Calculated properties

Calculations on Cu2SbCl6 (C2, #5) with r2SCAN+U+rVV10 yield a formation energy of -0.78 eV/atom.
With r2SCAN+U+rVV10, we obtain for VK4Br6 (R-3c, #167) a formation energy of -1.77 eV/atom.
Calculations on Sr2AlZrS5 (Cmc21) with r²SCAN yield a formation energy of -1.94 eV/atom.
Calculations on Li2LaNpTe4 (P2/m) with r2SCAN+rVV10 yield a formation energy of -1.44 eV/atom.
Calculations on MgGa2Al (Pnma) with r²SCAN yield a formation energy of -0.06 eV/atom.
Calculations on C16H6O10Ti2 (I4122, #98) with r2SCAN+rVV10 yield a formation energy of -0.88 eV/atom.
Calculations on BiGa2Pd8 (C2/m, #12) with r²SCAN yield a formation energy of -0.43 eV/atom.
Calculations on Ca2RuIrGe2 (Ibam) with r²SCAN yield a formation energy of -0.68 eV/atom.
With r2SCAN+rVV10, we obtain for Na2PaU2S6 (C2/m) a formation energy of -1.74 eV/atom.
With r2SCAN+rVV10, we obtain for Rb2P3 (Fddd, #70) a formation energy of -0.57 eV/atom.
Calculations on Co4Si5 (P21/m) with r²SCAN yield a formation energy of -0.36 eV/atom.
With r²SCAN, we obtain for BiAuCu4 (F-43m, #216) a formation energy of 0.12 eV/atom.
With r²SCAN, we obtain for Ag2MgC2O6 (C2/m, #12) a formation energy of -1.42 eV/atom.
With r2SCAN+rVV10, we obtain for MnMg4Se5 (Cm, #8) a formation energy of -1.34 eV/atom.
With r²SCAN, we obtain for Co2Zr13 (P-1, #2) a formation energy of 0.00 eV/atom.
Calculations on RuCu2Ba3O9 (C2/m, #12) with r2SCAN+U yield a formation energy of -1.79 eV/atom.